Computed values

PBEsol gives CsK2Au3Bi2 (R-3m) (fixed CsRb2Au3Bi2 cell) (remark: without LO-TO splitting) a highest-frequency Γ mode without LO–TO splitting of 157 cm^-1. r2SCAN predicts that InAl2N3 (I-4m2) (biaxially strained by +1% in the (001) plane) has a total energy per atom referenced to zero strain of 1.553 meV per atom and a half-trace of the in-plane stress tensor (compression negative) of 2.200 GPa. r2SCAN gives Li3RhO4 (Cmmm) (+2% equibiaxial strain in (010), other strain components zero) a calculated band-gap energy of 0.89 eV. rMS-RPBEl predicts that Sr2AuP (R-3m) has a directional harmonic mean hole mass ⟨1/m_h*⟩⁻¹ of 0.728 mₑ. r2SCAN predicts that PtNiGe2 (Pmc2_1) has a λ_ep of 0.274 and an electronic mean free path at T = 300 K of 9.605 nm. r2SCAN+SOC predicts that LaNiGe (I41md) has a N(E) within ~0.2 eV of E_F of 0.711 states/eV per atom. HSE06 predicts that YIn2GaN4 (P3m1) (on the lattice of ScIn2GaN4) has a calculated smallest valence-to-conduction band gap at the same k-point of 1.918 eV. LDA predicts that LiTlO (R-3m) has a V/N of 14.2 Å^3/atom. PBEsol gives Nb3VAu4 (I4/mmm) a N(E) within ~0.4 eV of E_F of 0.927 states/eV per atom, a spin polarization near E_F of 3.78 %, a VRH shear modulus G of 66.31 GPa, a Young's modulus (Voigt–Reuss–Hill average) of 178.4 GPa, a highest zone-center phonon frequency of the computed cell of 219.0 cm^-1 and a maximum spin magnetic moment on a single atom of 0.912 Bohr magnetons. HISS gives Ti4ZnCoN2 (Amm2) (-1.2% biaxial strain in the (010) plane) a V/N of 11.5 Å^3/atom. SG4 gives ScZr2ZnN (P4/mmm) a bulk modulus B_0 of 141 GPa. PBEsol+SOC predicts that IrAg2Cu3 (P2/m) has a calculated band-gap energy of 0.00 eV.